DFT results

According to DFT-LDA, PtPdNi<sub>2</sub>Si<sub>2</sub> (11-20) (P3m1, no. 156) (5.8-Å-thick slab) has a WF of 5.21 eV.

According to DFT (PBEsol), AgSbTe<sub>2</sub> (11-20) (R-3m, no. 166) (4.3-Å-thick slab) has an ionisation energy of 4.28 eV.

At the PW91 level, ordered Ga<sub>0.5</sub>Al<sub>0.5</sub>N (P3m1, no. 156) shows a calculated widest DOS gap near the Fermi level E<sub>F</sub> of 2.996 eV and a calculated energy separation between the highest filled and lowest empty states of 2.996 eV.

According to PBE+D3(BJ), the As<sub>S</sub> defect (site 1 of 6) in TaMo<sub>3</sub>S<sub>6</sub>Se<sub>2</sub> (Pm, no. 6) (x_As = 8.33%) has a lattice constant a of 5.549 Å, a b-axis length of 3.220 Å, a unit cell dimension c of 12.28 Å, a mean dopant-site bond length (CN = 3) of 2.589 Å and a change in average atomic volume of 0.216 %.

At the PET-OMat-S+D3(BJ) (machine-learned potential) level, ordered In<sub>0.5</sub>Ga<sub>0.5</sub>S<sub>0.5</sub>Se<sub>0.5</sub> (R3m, no. 160) shows a cell volume per atom of 25.3 Å3/atom.

According to DFT-LDA, B1 LiBr has a CBM effective mass of 0.34 mₑ.

According to DFT (PBEsol), a (100) thin film of W<sub>2</sub>MoSi<sub>6</sub> (~12 Å thick ({112} of the parent tetragonal lattice), outermost Si replaced by Ge) has a WF of 4.66 eV.

At the DFT (PBE) level, ScNbSi<sub>4</sub> (010) (Amm2, no. 38) (3.6-Å-thick slab) shows a N(E) within ~0.2 eV of E<sub>F</sub> of 0.545 states/eV per atom.

At the DFT (PBEsol) level, the (010) surface of MgLa2TiO6 (P21/c) (8.4 Å film) shows a conduction band minimum below the vacuum level of 2.83 eV.

At the DFT (PBEsol) level, TiTaMo<sub>2</sub> (Imm2, no. 44) shows a ΔH<sub>f</sub> of -0.16 eV/atom.

At the DFT (r2SCAN) level, the neutral Vac<sub>N</sub> defect in γ-Si<sub>3</sub>N<sub>4</sub> (Fd-3m, no. 227) (simulation box of 28 atoms) (remark: doubtful) shows a net spin magnetic moment per cell of 0.500 Bohr magnetons and a highest spin moment of any atom of 0.103 Bohr magnetons.

According to DFT-LDA, rock salt ScN (001) (Fm-3m, no. 225) (20.3-Å-thick slab) has a WF of 3.87 eV.

At the PET-OMat-S (machine-learned potential) level, HfTiN (010) (Cmmm, no. 65) (7.5-Å-thick slab) shows a γ<sub>surf</sub> of 2.24 J m⁻².

According to RPBE, Ta<sub>3</sub>Nb<sub>4</sub>VC<sub>5</sub>N<sub>3</sub> (Cm, no. 8) has a N(E) within ~0.4 eV of E<sub>F</sub> of 0.593 states/eV per atom.

According to r2SCAN+D3(BJ), the neutral Vac<sub>Sb</sub> defect (next to 3 Al and 1 Ga) in ordered Ga<sub>0.2</sub>Al<sub>0.8</sub>Sb (Cm, no. 8) (50-site supercell, all Δμ = 0 relative to the elemental phases) (remark: doubtful: it includes the strain energy of another functional's geometry) has an E<sub>f</sub> of 4.07 eV.

According to DFT-LDA, a two-dimensional crystal of 2H-WTe<sub>2</sub> (4L) has a conduction band minimum below the vacuum level of 4.01 eV.

At the DFT (PBE) level, TiTaO<sub>4</sub> (110) (I4<sub>1</sub>md, no. 109) (4.8-Å-thick slab) shows a calculated band gap of 0.00 eV.

According to DFT-LDA, MgGaAl<sub>14</sub> (R-3m, no. 166) (remark: doubtful: the cell and its end members may not have kept one structure) has an alloy formation enthalpy from the R-3m parent compounds MgAl<sub>7</sub> and GaAl<sub>7</sub> of 0.457 meV atom⁻¹.

According to DFT (PBEsol), Cd<sub>5</sub>ZnSe<sub>3</sub>Te<sub>3</sub> (Cm, no. 8) has a cell volume per atom of 30.1 Å3/atom.

According to DFT (PBE), HfNi<sub>2</sub>GaAs (100) (I4mm, no. 107) (5.7-Å-thick slab) has a N(E) within ~0.2 eV of E<sub>F</sub> of 0.600 states/eV per atom.

At the HSE06@PBE level, the W<sub>Mo</sub> defect in a sheet of MoS<sub>2</sub> (1 in every 12 substituted) shows a calculated widest DOS gap near the Fermi level E<sub>F</sub> of 2.387 eV and a calculated energy separation between the highest filled and lowest empty states of 2.387 eV.

According to DFT (PBE), ordered In<sub>0.5</sub>Ga<sub>0.5</sub>As<sub>0.5</sub>Sb<sub>0.5</sub> (11-20) (R3m, no. 160) (8.8-Å-thick slab) has a conduction band minimum below the vacuum level of 3.97 eV.

According to DFT (PBEsol), Na<sub>2</sub>CuF<sub>4</sub> (P2<sub>1</sub>/c, no. 14) has a highest spin moment of any atom of 0.694 Bohr magnetons.

At the DFT (PBEsol) level, Mg3Zn2O5 (C2/m) (remark: without LO-TO splitting) shows a top zone-centre optical mode of 551 cm^-1.

At the DFT-LDA level, Sr2ZrRuO6 (I4/m) shows a N(E) within ~0.4 eV of E<sub>F</sub> of 0.352 states/eV per atom, a spin polarization around the Fermi energy of -40.10 % and a highest spin moment of any atom of 1.178 Bohr magnetons.

According to GLLB-SC, ordered CdSe<sub>0.5</sub>S<sub>0.25</sub>Te<sub>0.25</sub> (Pmm2, no. 25) has a CBM effective mass of 0.10 mₑ.

According to PBE+D3(BJ), CsKO (110) (F-43m, no. 216) (9.3-Å-thick slab) has a conduction band minimum below the vacuum level of 1.16 eV.

According to HSE06@PBE, the (111) surface of cubic SrF2 (Fm-3m) (6.6 Å film) has a calculated band gap of 8.33 eV.

According to DFT (r2SCAN), ordered Hf<sub>0.5</sub>Zr<sub>0.5</sub>Si<sub>0.5</sub>Ge<sub>0.5</sub>O<sub>4</sub> (P2, no. 3) has a CBM effective mass of 0.80 mₑ.

According to HSE06@PBE, phenacite-type Ge<sub>3</sub>N<sub>4</sub> (0001) (6.2-Å-thick slab) has an ionisation energy of 7.06 eV.

According to PBE+D3(BJ), a two-dimensional crystal of NbSTe (R3m, no. 160) (2L) (remark: doubtful) has a WF of 4.91 eV.

At the PET-OMAD-S (machine-learned potential) level, the (100) surface of KAg3Se2 (C2/m) (15.1 Å film) shows a γ<sub>surf</sub> of 0.50 J m⁻².